Calculated properties

r2SCAN gives NdCoGe3 in #107 a ΔE_f of -0.52 eV atom⁻¹.
r2SCAN predicts that Tl2CoF4 in #139 has a ΔE_f of -2.07 eV atom⁻¹.
r2SCAN gives Gd2O2(CN2) in #164 a ΔE_f of -2.32 eV atom⁻¹.
r2SCAN predicts that CuZn2AlO4 in #121 has a ΔE_f of -1.85 eV atom⁻¹.
r2SCAN predicts that Ti15SiO32 in #1 has a ΔE_f of -3.24 eV atom⁻¹.
r2SCANh predicts that CaMg8Hg3S12 in #1 has a ΔE_f of -1.35 eV atom⁻¹.
r2SCAN predicts that KCuZrSe3 in Cmcm has a ΔE_f of -1.33 eV atom⁻¹.
r2SCAN gives NiCuSb2 in #164 a ΔE_f of -0.13 eV atom⁻¹.
PBEsol predicts that NdZrSb in #139 has a ΔE_f of -0.87 eV atom⁻¹.
r2SCAN predicts that TmPtCuSi2 in #129 has a ΔE_f of -0.88 eV atom⁻¹.
HSE06+D3 predicts that GaAl4Sb5 in #44 has a ΔE_f of -0.18 eV atom⁻¹.
r2SCAN+rVV10 predicts that TlGeI3 in Pnma has a ΔE_f of -0.48 eV atom⁻¹.
r2SCAN gives FeCo5Ga4 in #166 a ΔE_f of -0.20 eV atom⁻¹.
HSE06 gives CdAl4Sb4S in #160 a ΔE_f of -0.40 eV atom⁻¹.
HSE06 gives monoclinic Sr2ScSbO6 a ΔE_f of -2.78 eV atom⁻¹.
r2SCAN+rVV10 predicts that Ge5Te6 in #166 has a ΔE_f of -0.04 eV atom⁻¹.
r2SCAN+rVV10 predicts that TlCaBr3 in #63 has a ΔE_f of -1.79 eV atom⁻¹.
r2SCAN predicts that Zn5Se4S in #160 has a ΔE_f of -0.87 eV atom⁻¹.
HSE06+D3 gives Pb23MgO24 in #38 a ΔE_f of -1.10 eV atom⁻¹.
r2SCAN gives AuZnGa in F-43m a ΔE_f of -0.21 eV atom⁻¹.
r2SCAN+rVV10 predicts that Ag3BiSe4 in #121 has a ΔE_f of -0.07 eV atom⁻¹.
r2SCAN+rVV10 gives YAsP4 in #11 a ΔE_f of -0.64 eV atom⁻¹.
r2SCAN gives DyHf4Ru5 in #123 a ΔE_f of -0.79 eV atom⁻¹.
r2SCAN+rVV10 gives BaAs2 in #7 a ΔE_f of -0.99 eV atom⁻¹.
r2SCAN predicts that cubic spinel ZnAl2S4 has a ΔE_f of -1.20 eV atom⁻¹.
r2SCANh predicts that Sr8Cu8BrF31 in #8 has a ΔE_f of -3.06 eV atom⁻¹.
r2SCAN gives Dy2Pt9Ge3 in #15 a ΔE_f of -0.84 eV atom⁻¹.
r2SCAN+rVV10 gives Cu2BeGeTe4 in I-42m a ΔE_f of -0.17 eV atom⁻¹.
r2SCAN predicts that PrNiGa in #62 has a ΔE_f of -0.56 eV atom⁻¹.
r2SCAN gives NiRu5 in #189 a ΔE_f of 0.05 eV atom⁻¹.
r2SCAN gives Ba3Sm2WO9 in #71 a ΔE_f of -3.15 eV atom⁻¹.
r2SCAN+rVV10 predicts that Y2Se2S in #71 has a ΔE_f of -2.24 eV atom⁻¹.